crystal	space group	lab value	theory	result
Au3GaSn	C2/m	-	DFT (r2SCAN)	number of 5s electrons per tin atom in filled states 1.6; normalized first moment of the occupied Sn 5s projected density of states about EF -7.21 eV; number of 5p electrons per tin atom in filled states 2.6; normalized first moment of the occupied Sn 5p projected density of states about EF -3.79 eV
LuMnSi	Pnma	-	DFT (r2SCAN)	mean atoms-in-molecules (AIM) charge on Lu 1.52 e; mean atoms-in-molecules (AIM) charge on Mn 0.12 e; mean atoms-in-molecules (AIM) charge on Si -1.63 e
Na3Bi2InS6	C2/m	-	r2SCAN shifted to the HSE06 gap	RI (λ = 589 nm, ⊥ ab plane) 2.77; refractive index along the b axis at 589 nm 3.07; refractive index n along [100] at λ = 589 nm 3.07
Ni8SbP2	C2/m	-	DFT (r2SCAN)	heat of formation -0.3 eV/atom
V3Al7	C2/m	-	DFT (r2SCAN)	number of 3d electrons per vanadium atom in filled states 4.1; normalized first moment of the occupied V 3d projected density of states about EF -1.74 eV; number of 3p electrons per aluminum atom in filled states 2.2; normalized first moment of the occupied Al 3p projected density of states about EF -4.15 eV
VW3Cr2B4	Amm2	-	DFT (r2SCAN)	average volume of vanadium atoms by Bader partitioning 8.7 Å^3; average volume of tungsten atoms by Bader partitioning 13.0 Å^3; average volume of chromium atoms by Bader partitioning 9.7 Å^3; average volume of boron atoms by Bader partitioning 8.9 Å^3
C10H14O4	C2	-	r2SCAN+SOC	valence-band spin splitting Δv 0.00 meV; spin splitting of the conduction band 0.00 meV
CaAg7Al5	Imm2	-	DFT (r2SCAN)	plasma energy ħω_p 4.32 eV; r.m.s. Fermi speed 6.63 ×10⁵ m/s; resistivity–mean free path product (ρλ) 18.9 ×10⁻¹⁶ Ω m²; ωp,min 3.64 eV; largest principal plasma frequency 4.70 eV; figure of merit ρλ along the optimal transport axis 16.5 ×10⁻¹⁶ Ω m²
Ag2MgSnTe4	I-4	-	hybrid DFT (HSE06)	theoretical band gap 1.1 eV
Ta4Pt5Zn	P4/mmm	-	DFT (r2SCAN)	400–700 nm absorption cross section per volume of a sphere in water in the small-particle limit 14 μm²/μm³; 700–1350 nm absorption cross section per volume of a sphere in water in the small-particle limit 4.1 μm²/μm³
LiTlPbF6	P312	-	r2SCAN shifted to the HSE06 gap	n∞ 1.66; ion-clamped dielectric constant 2.75; real part of the complex refractive index at 589 nm 1.69; Δn(λ → ∞) 0.003; birefringence at 589 nm 0.001; V-number 28
K2Zn3ScF12	R-3m	-	DFT (r2SCAN)	400–700 nm absorption cross section per volume of a sphere in water in the small-particle limit 3.7 μm²/μm³; 700–1350 nm absorption cross section per volume of a sphere in water in the small-particle limit 6.5 μm²/μm³
Cu2NiSi	I-4m2	-	DFT (r2SCAN)	closest Cu–Cu contact distance 2.49 Å; closest Cu–Ni contact distance 2.49 Å; closest Cu–Si contact distance 2.49 Å
K3Ta2AsSe11	Cc	-	r2SCAN+rVV10 shifted to the HSE06 gap	refractive index along the b axis at 589 nm 2.94; refractive index (589 nm, 50° from c) 3.13; index of refraction at 589 nm along a principal axis tilted 39° from a 3.93
ScRuIn2	Cmcm	-	DFT (r2SCAN)	atomic volume 20 Å³ per atom
CsRhIrSb2	I-4m2	-	r2SCAN+rVV10	heat of formation -0.5 eV/atom
Y3Co2Si2	Pbcm	-	DFT (r2SCAN)	closest Co–Si contact distance 2.36 Å; closest Y–Co contact distance 2.73 Å; closest Y–Si contact distance 2.86 Å
La3CuAu2	Cmmm	-	DFT (r2SCAN)	wavelength of the dip in R(λ) 740 nm; dip reflectivity R_dip 53 %
ZrPdIn	P63/mmc	-	DFT (r2SCAN)	reflectance at a wavelength of 450 nm 53 %; reflectance at a wavelength of 550 nm 55 %; reflectance at a wavelength of 633 nm 58 %; reflectance at a wavelength of 650 nm 57 %
Sc2NiIr	P4/mmm	-	DFT (r2SCAN)	plasma energy ħω_p 5.59 eV; r.m.s. Fermi speed 6.48 ×10⁵ m/s; resistivity–mean free path product (ρλ) 10.4 ×10⁻¹⁶ Ω m²; ωp,min 4.72 eV; largest principal plasma frequency 5.97 eV; figure of merit ρλ along the optimal transport axis 9.16 ×10⁻¹⁶ Ω m²
C10H13Br2N	Fdd2	-	r2SCAN+rVV10	magnitude of CQ(Br) 523 MHz; maximum bromine nuclear quadrupole resonance (NQR) frequency 262 MHz
AcInO3	Pnma	-	DFT (r2SCAN)	mean atoms-in-molecules (AIM) charge on In 1.93 e; mean atoms-in-molecules (AIM) charge on Ac 2.28 e; mean atoms-in-molecules (AIM) charge on O -1.40 e
La3Mg2TaO9	P21/c	LaMg0.6667Ta0.3333O3 (alloy, perovskite): optical gap 4.6 eV (powder, diffuse reflectance)	hybrid DFT (HSE06)	theoretical band gap 5.3 eV
CsH3P2O7·H2O	P-1	-	DFT (r2SCAN)	me* (6° from [110]) 0.50 m_0; electron effective mass perpendicular to that direction 0.52 m_0
MnNiIr6	P4/mmm	-	DFT (r2SCAN)	number of 3d electrons per manganese atom in filled states 5.6; normalized first moment of the occupied Mn 3d projected density of states about EF -3.13 eV; number of 3d electrons per nickel atom in filled states 8.7; normalized first moment of the occupied Ni 3d projected density of states about EF -2.61 eV; number of 5d electrons per iridium atom in filled states 7.9; normalized first moment of the occupied Ir 5d projected density of states about EF -3.70 eV
Ca3Co2Ge7	Cmmm	-	DFT (r2SCAN)	Im ε_inter at ħω = 3 eV 16; Im ε_inter at ħω = 5 eV 7.9
Co2P2O7	P21/c	-	r2SCAN+U	density of states effective mass for electrons 21 m_0; 300 K effective density of conduction-band states NC 2.4e+21 cm^-3; energy offset of the next same-spin conduction band 0.00 eV; hole effective mass mh* 20 m_0; valence-band density-of-states effective mass 22 m_0; hole effective density of states (Nv) at room temperature 2.7e+21 cm^-3
Ca4GeI4	C2/m	-	r2SCAN+rVV10	splitting of the top two valence bands 0.72 eV
ScAlO3	P21/m	-	r2SCAN shifted to the HSE06 gap	direct optical absorption onset E_onset at 1 μm⁻¹ 7.04 eV; theoretical blueshift of the absorption onset from the bandgap 0.26 eV; direct optical absorption onset E_onset at 10 μm⁻¹ 7.20 eV; optical absorption coefficient for vertical transitions at a wavelength of 589 nm 0.00 per μm; ideal solar cell efficiency for a 0.5 μm thick absorber with direct absorption only 0.0 %
YAu2Zn	Fm-3m	-	DFT (r2SCAN)	mean atoms-in-molecules (AIM) charge on Y 1.81 e; mean atoms-in-molecules (AIM) charge on Au -1.05 e; mean atoms-in-molecules (AIM) charge on Zn 0.30 e
CsSrGaSe3	Cmcm	-	r2SCAN+rVV10	splitting of the top two valence bands 0.00 eV
Eu2Ru2O7	Fd-3m	-	DFT (r2SCAN)	L* value 55; CIE a* 6; colour coordinate b* -3; chroma C* 7